First-principles data

crystal; case; method; result
an isolated pair of neutral Cs and Lu atoms; lowest electronic state found, positive if the Lu end is positive; scalar-relativistic r²SCAN; "dipole moment (0.9 Å apart) -4.48 D; dipole moment (1 Å apart) -3.58 D; dipole moment (1.1 Å apart) -2.32 D; dipole moment (1.2 Å apart) -1.28 D; dipole moment (1.3 Å apart) -0.49 D; dipole moment (1.4 Å apart) 0.30 D"
gaseous AlCl(NEtMe); name: chloro(ethylmethylamido)aluminium; ωB97M-V without VV10//ωB97X-D3(BJ); dipole moment 2.73 D
gaseous SiCp(OMe)3; -; PBE0-D3(BJ); "dipole moment 1.33 D; HOMO energy -6.34 eV; calculated HOMO-LUMO gap 5.96 eV; zero-point energy 558.6 kJ/mol; standard entropy at 298 K 514 J/(mol K); harmonic wavenumber of the strongest infrared band 1159 cm-1"
gaseous Zn(thd)2; thd: 2,2,6,6-tetramethyl-3,5-heptanedionato; PBE0-D3(BJ); "dipole moment 0.01 D; HOMO energy -6.59 eV; calculated HOMO-LUMO gap 5.38 eV; zero-point energy 1483.8 kJ/mol; standard entropy at 298 K 820 J/(mol K); harmonic wavenumber of the strongest infrared band 1627 cm-1"